Calculated properties

RPBE//rev-vdW-DF2 run on the reaction Al(CH3CH(CH2)CH3)Cl2* → Al(CH3CH(CH2)CH3)Cl* + Cl* on Al-terminated RuAl(100) finished: reaction barrier measured from the adsorbed reactant = 0.37 eV, transition-state energy relative to the gas-phase reactant = -0.83 eV